DFT results

r²SCAN predicts that cubic Sc6Al2ON in Fm-3m, #225 has an imaginary part of the interband dielectric function at 0.5 eV of 2.7, an imaginary part of the interband dielectric function at 0.75 eV of 0.85, an imaginary part of the interband dielectric function at 1 eV of 6.1, an imaginary part of the interband dielectric function at 1.25 eV of 11, an imaginary part of the interband dielectric function at 1.5 eV of 16 and an imaginary part of the interband dielectric function at 2 eV of 25.

r²SCAN gives tetragonal Cr2MnCo in P4mm, #99 a Re εr at 633 nm wavelength of 12 and an imaginary relative permittivity (2nk) at 633 nm of 29.

r²SCAN gives monoclinic Rh5Zn in C2/m, #12 a 4d-projected local density of states at the Fermi level per eV per rhodium atom of 1.36 and a 3d-projected local density of states at the Fermi level per eV per zinc atom of 0.030.

r²SCAN predicts that orthorhombic SrIr2Zn5 in Immm, #71 has an imaginary part of the interband dielectric function at 3 eV of 7.6 and an imaginary part of the interband dielectric function at 5 eV of 4.8.

r2SCAN+U gives tetragonal CaMg6MnO8 in P4/mmm, #123 a ΔEf of -2.8 eV per atom.

r2SCAN+rVV10 predicts that CaLa2ZnN in P4/mmm has a magnitude of CQ(La) of 152 MHz, a highest-frequency La NQR line of 32.4 MHz, a main component Vzz of the EFG tensor at Zn of 1.91 ×10²¹ V/m², a Zn quadrupolar asymmetry parameter ηQ of 0.00, a magnitude of CQ(Zn) of 5.62 MHz and a highest-frequency Zn NQR line of 1.69 MHz.

r²SCAN predicts that Sc2Zr2Rh3 in R-3m has a ΔEf of -0.8 eV per atom.

r²SCAN gives MgHg2 in I4/mmm a ΔEf of -0.1 eV per atom. Experiment gives MgHg2 (I4/mmm) a formation enthalpy of -0.209 eV/atom (298 K, Knudsen effusion mass spectrometry).

r2SCAN+U gives orthorhombic NiVO4 in Imma, #74 an average on-site plus induced spin moment μs per Ni of 1 μ_B.

r²SCAN gives tetragonal MgZnIn2 in P4/mmm, #123 a Zn 3d orbital occupancy per atom of 10, an occupied Zn 3d band center relative to the Fermi level of -7.63 eV, an In 5s orbital occupancy per atom of 1.4, an occupied In 5s band center relative to the Fermi level of -5.47 eV, an In 5p orbital occupancy per atom of 2.6 and an occupied In 5p band center relative to the Fermi level of -3.45 eV.

r²SCAN predicts that tetragonal La2MgSn2 in P4/mbm, #127 has an imaginary part of the interband dielectric function at 0.5 eV of 19, an imaginary part of the interband dielectric function at 0.75 eV of 18, an imaginary part of the interband dielectric function at 1 eV of 15, an imaginary part of the interband dielectric function at 1.25 eV of 18, an imaginary part of the interband dielectric function at 1.5 eV of 19 and an imaginary part of the interband dielectric function at 2 eV of 21.

r2SCAN+rVV10 shifted to the HSE06 gap gives monoclinic Tl3LaY2S6 in C2/m, #12 a long-wavelength limit of the optical refractive index n∞ of 2.57, a high-frequency relative permittivity of 6.59, a refractive index at a wavelength of 589 nm of 2.75, a Δn(λ → ∞) of 0.061, a birefringence value (Δn) at λ = 589 nm of 0.081 and a direct absorption edge (α = 1 μm⁻¹) of 3.17 eV.